Computed values

r²SCAN + SOC run on Ba4RbP3O (I4/mcm, No. 140) finished: valence-band spin splitting = 0.00 meV, coefficient α of the SOC-induced valence-band spin splitting = 0.00 eV Å, conduction-electron spin splitting = 0.00 meV, spin-splitting coefficient α for conduction electrons = 0.00 eV Å
r²SCAN+U run on CoY2PbO6 (P2_1/c, No. 14) finished: shortest Co–O distance = 2.06 angstrom, shortest Pb–O distance = 2.15 angstrom, shortest Y–O distance = 2.24 angstrom
r²SCAN+rVV10 run on (H3O)2SnF6·2H2O (P2_1/c, No. 14) finished: average Bader volume of Sn = 9.3 Å3, average Bader volume of O = 19.3 Å3, average Bader volume of H = 1.5 Å3, average Bader volume of F = 16.2 Å3
r2SCAN run on Al4Au3PdCa2 (P-4m2, No. 115) finished: bulk modulus B = 89 GPa
r²SCAN+rVV10 run on Y6FeTe2 (P-62m) finished: magnetization M = 0.18 μB per atom
r2SCAN run on BaPbCd2F8 (I-4m2) finished: effective hole mass parallel to the ab plane = 1.7 m₀
r2SCAN run on Ir3NbLa2Ge4 (P-4m2, No. 115) finished: average Bader volume of La = 20.7 Å3, average Bader volume of Nb = 16.3 Å3, average Bader volume of Ir = 23.4 Å3, average Bader volume of Ge = 16.5 Å3
r2SCAN run on Nb2Ti2LaNa3O12 (C2, No. 5) finished: mh* along b = 1.2 m₀, c-axis hole mass mh,c = 1.5 m₀
r²SCAN shifted to the HSE06 gap run on Na3Sc3PuS8 (R-3m) finished: refractive index for 589 nm light polarised normal to the c axis = 2.72, n (E ∥ c, λ = 589 nm) = 2.26
r2SCAN run on RuCuKF6 (C2, No. 5) finished: Bader partial charge averaged over K sites = 0.92 e, Bader partial charge averaged over Cu sites = 1.30 e, Bader partial charge averaged over Ru sites = 1.87 e, Bader partial charge averaged over F sites = -0.68 e
HSE06 run on WFeZn2O6 (P1, No. 1) finished: largest sphere-integrated Fe moment magnitude = 3.41 μB
r2SCAN run on Sr2MgGa2As4 (C2/m) finished: shear modulus G = 26.3 GPa, Young modulus = 67.1 GPa, Poisson's coefficient ν = 0.28, mass per unit volume = 4.90 g cm⁻³, bulk modulus B = 49.7 GPa, universal anisotropy index A^U = 0.58
r2SCAN run on AuEr2 (Pnma, No. 62) finished: bulk modulus B = 73 GPa
r²SCAN+rVV10 run on CoLa3Sb (Pm-3m, No. 221) finished: occupation n_5d per La atom = 2.3, La 5d-band center vs. EF (occupied states) = -2.23 eV, occupation n_4f per La atom = 0.2, La 4f-band center vs. EF (occupied states) = -1.75 eV, occupation n_3d per Co atom = 7.9, Co 3d-band center vs. EF (occupied states) = -2.55 eV
r2SCAN run on ZrTi2GaC (P4/mmm) finished: calculated band gap = 0.00 eV
r2SCAN run on Ni10ScY (Pmmm, No. 47) finished: magnetization M = 0.32 μB per atom